{"formula": "w-aluminium nitride", "case": "S replacing N, q = +1, w/o free-carrier scattering, directional avg.", "xc": "r2SCAN + T-matrix and Boltzmann transport", "remark": "this method missed its lab check on dopants that give free carriers; the defect's scattering is probably a little low", "threshold defect concentration (10% decrease in lattice thermal conductivity κ_lat, 300 K) [cm⁻³]": 8.3e+18, "threshold defect concentration (50% decrease in lattice thermal conductivity κ_lat, 300 K) [cm⁻³]": 1.5e+20}
{"formula": "gaseous PbF2", "case": "name: lead difluoride", "xc": "r2SCAN-D4//ωB97X-D3(BJ)", "remark": "not checked against measurements", "vertical ionisation energy (VIE) [eV]": 11.36, "adiabatic ionization energy [eV]": 11.20, "vertical electron affinity [eV]": 1.16, "adiabatic electron affinity [eV]": 1.32, "negative-ion vertical detachment energy [eV]": 1.46}
{"formula": "interstitial O in amorphous InGaZnO4 of low density (5.24 g/cm³)", "case": "charge 0, as a peroxide ion, with O bonded to Zn at 1.96 Å, Zn at 2.10 Å, In at 2.23 Å, and O bonded to Zn at 2.01 Å, In at 2.32 Å", "xc": "DFT-r2SCAN", "remark": "a learned potential made the glass", "length of the O-O bond [Å]": 1.522, "harmonic frequency of the defect's highest localized mode with the host clamped [cm-1]": 820, "mean Bader charge on those oxygen atoms [e]": -0.73}
{"formula": "(101) face of α-cristobalite (SiO2) bearing 4.9 OCH3 groups per square nanometer", "case": "reaction aniline → NHPh* + H* (by N-H scission, opening one of the surface's Si-O bonds), at a gas pressure of 10 Pa, in a 1.63 nm² simulation cell", "xc": "transition-state theory on HSE06-D3(BJ)//r2SCAN+rVV10", "remark": "r2SCAN+rVV10 missed its lab check on sticking probabilities; with estimated vibrations", "log10 of the rate constant from the adsorbed state in s⁻¹ at 250 °C": -10.4}
{"formula": "[Pb(H2O)6]²⁺ + C3H4N2 = [Pb(C3H4N2)(H2O)3]²⁺ + 3 H2O (aqueous)", "case": "ligand, in any protonation state: imidazole", "xc": "ωB97M-V/SMD//B3LYP-D4 with no outer waters", "remark": "this method missed its lab check; the method's mean absolute error on like measurements is 8.1 log units", "common logarithm of the equilibrium binding constant at 25 °C": 3.3, "standard Gibbs free energy of reaction at 25 °C [kJ mol⁻¹]": -19.0}
{"formula": "Si(100)-(2×1) slab with one NH2 at the same end of every dimer in a row and one H at the opposite end", "case": "F atom (bonded to Si of the surface; one of 2 alike) of reacted F2 (split into 2 × F (on Si)), 0.85 nm⁻² coverage", "xc": "r2SCAN on r2SCAN+rVV10 geometries", "remark": "other products may be lower", "ground-state Bader charge of F [e]": -0.85, "Bader charge on core-ionised F, counting the hole's positive charge [e]": -0.05, "extra electrons in the adsorbate's Bader volumes with the core hole relative to the ground state (overestimate of charge transfer)": 0.21}
{"formula": "Rh(CH3)F5(a) → RhF5(a) + CH3(a) on the rhodium (111) surface", "xc": "harmonic transition-state theory on r2SCAN+rVV10//rev-vdW-DF2", "remark": "the same calculation in rev-vdW-DF2 missed its lab check on barriers; the energy of spin polarization is rev-vdW-DF2's; may be too high, as its change with spin is borrowed; a much lower path may exist; the slab's lower magnetic state isn't used", "log10 k_fwd (s⁻¹) at 200 °C": 0.3, "log10 k_fwd (s⁻¹) at 300 °C": 2.3, "log10 k_fwd (s⁻¹) at 400 °C": 3.7}
{"formula": "monoclinic hafnium(IV) oxide", "case": "Si replacing Hf neighboring Nb replacing Hf, charge +1, C1 symmetry, local vibrational mode: the 2nd highest of 2, mainly a stretch of O-Si", "xc": "DFT-r2SCAN", "remark": "may lie within the host's longitudinal optical band", "fraction of the mode's kinetic energy on one O atom 1.66 Å from the defect Si atom": 0.59, "proportion of the vibrational mode's kinetic energy localised on the silicon of the defect": 0.24, "fraction of the mode's kinetic energy on one O atom 1.72 Å from the defect Si atom": 0.05}
{"formula": "clean W(110)", "case": "ordered monolayer of the phosphonic acid C11H25O3P (R-PO(OH)2 → RPO3H* + ½ H2, R = undecyl), Γ = 4.04 molecules nm⁻², 2/cell", "xc": "rev-vdW-DF2", "remark": "not checked against measurements", "energy change per molecule on reaction of the gas with the uncoated surface (negative if energy is released) [eV]": -3.55, "energy change per unit area on reaction of the gas with the uncoated surface (negative if energy is released) [eV/nm²]": -14.4, "work function of the surface without the monolayer [eV]": 5.12}
{"formula": "Si-terminated TiSi(210) slab with SiBrI2 adsorbed (bulk axes b < c < a)", "xc": "RPBE//rev-vdW-DF2", "remark": "the same calculation in rev-vdW-DF2 missed its lab check; some starts fell apart, so it may be short-lived", "formation energy ΔE_f with respect to gaseous HBr, SiH4, HI and H2 [eV]": -2.85}
{"formula": "near-interfacial V_O in an amorphous Al2O3/In3GaZn2O8 bilayer, both layers amorphous", "case": "a-Al2O3 side, 1.4 Å from interface 2, site with 3 Al nearest neighbors", "xc": "DFT-HSE06", "remark": "one site in one model; a nearby site is lower; a lower state of another sort isn't counted; includes a wider rearrangement of the stack; not converged with the cell's size; a lower structure may be missing; this method missed its lab check", "effective U for charge state +1 [eV]": -1.33}
{"formula": "NH2N adsorbed on the Ru(10-11) surface", "xc": "RPBE//rev-vdW-DF2", "remark": "the same calculation in rev-vdW-DF2 missed its lab check", "formation energy relative to NH3(g) and H2(g) [eV]": 1.31}
{"formula": "O-site N dopant in amorphous InGaZnO (In/Ga/Zn = 1/1/2)", "case": "on a threefold O site with Zn (1.92, 1.95 Å) and In (2.11 Å) neighbors in the defect-free host, Fermi energy at the conduction band edge, with respect to ½N2 and ½O2", "xc": "DD-PBE0", "remark": "a learned potential made the glass; not checked against measurements, and a related check on crystals missed; a single hole may be bound too weakly; one site in one model", "E^f (q = 0) [eV]": 4.68}
{"formula": "Rh(acac)(CO) adsorbed on Si-terminated MnP-type RhSi(011) (axes b < a < c)", "case": "acac: acetylacetonate", "xc": "optB88-vdW//rev-vdW-DF2", "remark": "the same calculation in rev-vdW-DF2 missed its lab check", "formation energy w.r.t. Rh(s) + CH4(g) + H2O(g) + H2(g) [eV]": 4.70}
{"formula": "reaction Si2H6* → 2 SiH3* on Si-terminated C54-TiSi2(111) precovered with 8.8 Br per nm²", "case": "A = 1.36 nm²", "xc": "rev-vdW-DF2", "remark": "not checked against measurements; the surface itself rearranges; an adsorbed state may be short-lived; the layer has a lower arrangement that the search missed; may include a further rebuilding of the surface; the layer is metastable", "Δ_rE for separately adsorbed species [eV]": 0.86}
{"formula": "ZrCl4 over fluorinated c-Y2O3(111) (bixbyite, 3.1 F_br per nm²)", "case": "coverage 0.52 per nm², reacted: split into ZrCl3 (on O and Y) and Cl (on Y), 1 Zr-Cl bond opened", "xc": "rev-vdW-DF2//r2SCAN+rVV10", "remark": "not checked against measurements; other products may be lower", "adsorption energy with surface reaction, referenced to the gas-phase molecule (exothermic negative) [eV]": -3.04}